Calculations on N3WY (space group Pbca) (temperature: 300) with Boltzmann equation in PET-MAD, on a structure that the potential relaxed and DFT didn't yield an average phonon thermal conductivity at 300 K from Boltzmann transport with an ML potential of 3.32 W m⁻¹ K⁻¹, a κph at 300 K along the most thermally conductive direction, from the BTE using a machine learning potential (MLP) of 5.86 W m⁻¹ K⁻¹, a Boltzmann-transport lattice thermal conductivity κl along the poorest-conducting direction at 300 K from a machine-learned force field of 1.84 W m⁻¹ K⁻¹, a lattice thermal conductivity anisotropy ratio κ_max/κ_min at 300 K (BTE, machine-learned potential) of 3.19, a mean lattice contribution to the thermal conductivity at 300 K with all elements monoisotopic (Boltzmann equation, machine-learnt potential) of 3.33 W m⁻¹ K⁻¹ and a mean ratio of phonon linewidth to phonon frequency at 300 K from the Boltzmann equation with MLIP force constants of 1.90 %. Calculations on IrO3Sr (space group R-3) with r2SCAN (remark: the magnetic order is undecided) yield a total magnetic moment per atom of 0.00 μB per atom. Calculations on CuGeN4PZn (space group I-4) with HSE06 yield a calculated direct gap Eg^dir of 3.32 eV, a calculated SOC-corrected band gap of 2.59 eV, a ρ_calc of 5.74 g/cm³ and a decomposition energy ΔEd (compound minus competing phases) of 21 meV per atom. Calculations on Sn5SeS4 (space group Cmc21) with r2SCAN yield a K0 of 22 GPa. Calculations on AlK4NaP2 (space group Ibam) with r2SCAN yield a ΔR between polarizations at 555 nm of 11 points. Calculations on K2CdSn (space group Cmcm) (temperature: 600, bands: hse06, carriers: electrons, doping: 19) with phonons at Γ and the response to a field (r²SCAN) yield a static dielectric constant used in AMSET of 15.7 and a ħω_po of 13 meV. With r²SCAN with the gap of G0W0 from r²SCAN, with independent particles, we obtain for orthorhombic N2SnZn (space group Pna21) (gap: G0W0, wavelength: 193, period: 100, width: 30, height: 150) a n_film(193 nm) of 2.39 and a film extinction coefficient at 193 nm of 1.02. Calculations on B5C3Nd2 (space group Amm2) with r2SCAN yield a ρ_calc of 5.48 g/cm³, a decomposition energy ΔEd (compound minus competing phases) of 108 meV per atom and a DOS(EF) of 0.13 per eV per atom. Calculations on K2CuVSe2S2 (space group Fdd2) (temperature: 300) with Boltzmann equation in r²SCAN yield a mean relative spectral width of the phonon modes at 300 K from Boltzmann transport theory at the r²SCAN level of 9.21 %. Calculations on ordered Ga0.75Al0.25N (space group Cm) with HSE06 yield a ΔHf of -0.79 eV atom⁻¹. With rev-vdW-DF2, we obtain for ordered Ag4Br0.5Cl0.5 (space group P4/nmm) a calculated E_gap of 0.00 eV. Calculations on As6Ba3Cd5Mg (space group P31m) with HSE06 yield a smallest vertical energy difference, up to 5 eV, between the electron band and the next band near the conduction band edge in HSE06 of 0.25 eV, an average effective mass of the heavier carrier (HSE06) of 0.33 mₑ and a HSE06-calculated contrast of electron vs. hole directions of 1.4. With r2SCAN, we obtain for BMgO3Rb (space group P213) a modulus of rigidity of 27 GPa and a Young's modulus E of 71 GPa. Calculations on Bi2O4Sr (space group R-3m) with HSE06+D3, of the electrons alone, at long wavelengths yield a refractive index n of 2.075 and a birefringence δ of 0.206. Calculations on Na2O7W2 (space group Cmce) with r2SCAN yield an optical dielectric constant calculated with r2SCAN of 3.09. With r2SCAN, we obtain for Au3InPd4 (space group I4/mmm) a 300 K resistivity of 8-nm-wide square nanowires calculated with the r²SCAN functional of 23.2 μΩ·cm.